Computed values

ReSnO₄Cl (Pmn2₁, #31); r2SCAN+rVV10; m_e* 3.30 m_e
Al₂Ga₂AgY (P3̄m1, #164); r²SCAN; cell volume per atom 18.5 Å3/atom
AuPd₅Sc₂ (Pbam, #55); r²SCAN; Drude plasma energy ħΩ_p 3.92 eV; r.m.s. Fermi speed 6.49 ×10⁵ m/s; electrical resistivity times electron MFP 22.3 ×10⁻¹⁶ Ω m²; lowest free-carrier plasma energy 3.43 eV; maximum plasma frequency 4.20 eV; resistivity scaling figure of merit ρλ for the best axis 20.0 ×10⁻¹⁶ Ω m²
AcSrON (P4/mmm, #123); r2SCAN shifted to the HSE06 gap; ordinary refractive index at 589 nm 2.59; RI at 589 nm (along c) 2.20
Ni5V(PO4)6 (R3); r2SCAN+U; B_0 110 GPa
TiY₅P₆ (C2/m, #12); r²SCAN; imaginary part of the interband dielectric function at 0.5 eV 7.5; imaginary part of the interband dielectric function at 0.75 eV 4.9; imaginary part of the interband dielectric function at 1 eV 6.1; imaginary part of the interband dielectric function at 1.25 eV 8.4; imaginary part of the interband dielectric function at 1.5 eV 10; imaginary part of the interband dielectric function at 2 eV 12
AuIn8Bi2 (C2/m); r²SCAN; Au 5d PDOS per atom integrated over occupied states 9.6; occupied Au 5d band center relative to the Fermi level -5.29 eV; In 5s PDOS per atom integrated over occupied states 1.3; occupied In 5s band center relative to the Fermi level -5.01 eV; In 5p PDOS per atom integrated over occupied states 1.8; occupied In 5p band center relative to the Fermi level -3.48 eV
IrTaB (Pmma, #51); r²SCAN; R(450 nm) 49 %; R(550 nm) 51 %; R(633 nm) 52 %; R(650 nm) 52 %
RbH3As4O12 (P1); r²SCAN; As 4p PDOS per atom integrated over occupied states 1.2; band center ε_4p − E_VBM of occupied As states -5.22 eV; O 2p PDOS per atom integrated over occupied states 4.9; band center ε_2p − E_VBM of occupied O states -2.48 eV
RbLi2NbS4 (I-42m); r2SCAN+rVV10; hull distance 48 meV/atom; atomization energy per atom 4.25 eV atom⁻¹; mass density 2.74 g/cc
C₄H₁₀N₄O₂ (P1̄, #2); r2SCAN+rVV10; electron effective mass at 18° from [11̄0] 0.73 m_e; electron effective mass at 8° from [110] 1.2 m_e; electron effective mass perpendicular to the ab plane 9.2 m_e
In₂Te₃ (C2/m, #12); r2SCAN+rVV10; In 5s PDOS per atom integrated over occupied states 1.1; occupied In 5s band center relative to the Fermi level -5.59 eV; In 5p PDOS per atom integrated over occupied states 1.7; Te 5s PDOS per atom integrated over occupied states 1.7; occupied Te 5s band center relative to the Fermi level -10.57 eV; Te 5p PDOS per atom integrated over occupied states 4.3
CaMn2As2 (P-3m1); r²SCAN; m_e* 1.00 m_e
Ir₄CaSb₁₂ (Im3̄, #204); r²SCAN; Fermi-level density of states g(E_F) in the presence of SOC 0.24 per eV per atom
RbNbO₅AsCl (P4/nmm, #129); r2SCAN + spin-orbit coupling; spin splitting of the valence band 0.00 meV; spin-splitting parameter α of the valence band 0.00 eV Å; spin splitting of the conduction band 0.00 meV; conduction band spin splitting parameter α_c 0.00 eV Å
Fe4Ni7Ir (P-1); r²SCAN; absolute local spin moment on Fe including SOC 3.04 μB; absolute local spin moment on Ni including SOC 0.78 μB; absolute local spin moment on Ir including SOC 0.58 μB; net spin moment with SOC 17.31 μB per formula unit
AgSr₂As₂ (C2/m, #12); r2SCAN+rVV10; DOS at E_F 0.015 per eV per atom
Ga₂Co₂YB (P4/mmm, #123); r²SCAN; Ga 4p PDOS per atom integrated over occupied states 2.3; occupied Ga 4p band center relative to the Fermi level -3.29 eV; B 2p PDOS per atom integrated over occupied states 2.5; occupied B 2p band center relative to the Fermi level -3.78 eV
InBi₃Se₆ (R3m, #160); r2SCAN+rVV10; ⟨q_Bader⟩(Bi) 1.10 e; ⟨q_Bader⟩(In) 1.20 e; ⟨q_Bader⟩(Se) -0.75 e
Co₇Se₈ (P3₁21, #152); r²SCAN; cell volume per atom 16.0 Å3/atom
PaSr₂Tl₃S₆ (C2/m, #12); r2SCAN + spin-orbit coupling; spin splitting of the valence band 0.00 meV; spin-splitting parameter α of the valence band 0.00 eV Å; spin splitting of the conduction band 0.00 meV; conduction band spin splitting parameter α_c 0.00 eV Å
Au₂PtLa₂ (C2/m, #12); r²SCAN; C_abs/V of a small sphere in water (400–700 nm) 20 μm²/μm³; C_abs/V of a small sphere in water (700–1350 nm) 7.2 μm²/μm³
LaSiF₇ (P2₁/m, #11); r2SCAN shifted to the HSE06 gap; direct-transition absorption onset at α = 1 × 10⁴ cm⁻¹ 9.70 eV; calculated absorption threshold measured from the band-gap energy 0.06 eV; direct-transition absorption onset at α = 10 × 10⁴ cm⁻¹ 10.01 eV; α_direct at λ = 589 nm 0.00 per μm; ideal solar conversion efficiency of a 0.5 micron thick PV cell without phonon-assisted absorption 0.0 %
Fe4ZnAl (Cmcm); r²SCAN; absolute value of eQV_zz/h at the aluminum nucleus 3.70 MHz; highest-frequency Al NQR line 1.06 MHz
AuPtSr₂ (Amm2, #38); r²SCAN; modulus of elasticity in shear 23.8 GPa; Young's modulus 61.8 GPa; Poisson's ratio (μ) 0.30; mass density 8.47 g/cc; K 50.1 GPa; elastic anisotropy index Aᵁ 0.29
MnCdPbCl₆ (P3̄1c, #163); r2SCAN+U+rVV10; effective mass of holes in the a–b plane 2.1 m_e; m_h* (∥ c) 3.2 m_e
Sr4Pt9Al13 (P-6m2); r²SCAN; formation energy from the elements -1.03 eV atom⁻¹
PuMgK₂Cl₆ (P2₁/c, #14); r2SCAN+U; net magnetic moment μ 0.60 μB per atom
Ti4WRu5 (P4/mmm); r²SCAN; Drude plasma energy ħΩ_p 4.05 eV; r.m.s. Fermi speed 4.69 ×10⁵ m/s; electrical resistivity times electron MFP 15.5 ×10⁻¹⁶ Ω m²; lowest free-carrier plasma energy 2.70 eV; maximum plasma frequency 4.58 eV; resistivity scaling figure of merit ρλ for the best axis 12.1 ×10⁻¹⁶ Ω m²
Mo₂NiPbO₈ (P3̄m1, #164); r2SCAN+U; 300 K effective density of valence-band states N_V 1.1e+20 per cm³; VB1–VB2 splitting in the spin channel of the VBM 0.26 eV; energy separation between the spin-up and spin-down valence-band maxima 0.14 eV
Zn₂AuCu (Pmmn, #59); r²SCAN; ⟨q_Bader⟩(Cu) 0.06 e; ⟨q_Bader⟩(Au) -0.86 e; ⟨q_Bader⟩(Zn) 0.40 e
ordered Cs₀.₅K₁.₅AuH₃ (P3̄m1, #164); r²SCAN; effective mass of holes in the a–b plane 2.0 m_e; m_h* (∥ c) 2.9 m_e